DFT results

formula & system & theory & remark & result \\
\hline
CH3CHCH2 on the Al-terminated (100) surface of RuAl & - & rev-vdW-DF2 & - & nearest surface Al distance from adsorbate C 2.03 Å; maximum C-H bond length within the adsorbate 1.12 Å; length of the longest C-C bond within the adsorbed species 1.56 Å \\
CH3CCH on the Al-terminated (110) surface of Al3Ta & - & rev-vdW-DF2 & - & nearest surface Al distance from adsorbate C 1.99 Å; nearest surface Ta distance from adsorbate C 2.31 Å; maximum C-H bond length within the adsorbate 1.11 Å; length of the longest C-C bond within the adsorbed species 1.50 Å \\
CH3CH2C* on Al-terminated θ-CuAl2(001) & - & rev-vdW-DF2 & - & nearest surface Al distance from adsorbate C 2.00 Å; C–C bond length in the adsorbate 1.53 Å; maximum C-H bond length within the adsorbate 1.11 Å \\
chain-C6 adsorbed on Al-terminated Al3Ti(110) & chain-C6: a chain of bare carbon atoms & rev-vdW-DF2 & - & nearest surface Al distance from adsorbate C 1.93 Å; nearest surface Ti distance from adsorbate C 2.28 Å; length of the longest C-C bond within the adsorbed species 1.54 Å \\
CH3C(CH)CH2 adsorbed on the Al/Ni-terminated NiAl(110) surface & - & rev-vdW-DF2 & - & nearest surface Al distance from adsorbate C 2.00 Å; nearest surface Ni distance from adsorbate C 2.07 Å; length of the longest C-C bond within the adsorbed species 1.51 Å \\
CHCHC adsorbed on the Al/Sc-terminated Al3Sc(111) surface & - & rev-vdW-DF2 & - & nearest surface Al distance from adsorbate C 1.98 Å; nearest surface Sc distance from adsorbate C 2.25 Å; length of the longest C-C bond within the adsorbed species 1.42 Å; d_C–H of the adsorbed species 1.10 Å \\
HCHO/γ-TiAl(110) (Al-terminated) & - & rev-vdW-DF2 & - & nearest surface Al distance from adsorbate C 2.05 Å; nearest surface Al distance from adsorbate O 1.92 Å; nearest surface Ti distance from adsorbate O 2.11 Å; d_C–H of the adsorbed species 1.10 Å; d_C–O of the adsorbed species 1.49 Å \\
AlMe3 adsorbed on fluorinated α-Al2O3(0001), with 5.1 terminal F and 5.1 bridging F per nm² & adsorbed without dissociation, 0.73/nm² & r2SCAN+rVV10 & partly dissociated, with a bond stretched by over 18%; at best metastable, as a reacted form is lower in r2SCAN+rVV10 & minimum C-Al distance between adsorbate C and surface Al 2.00 Å; minimum Al-F distance between adsorbate Al and surface F 1.79 Å; largest adsorption-induced change in Al-C bond length 0.509 Å; largest adsorption-induced change in C-H bond length 0.010 Å \\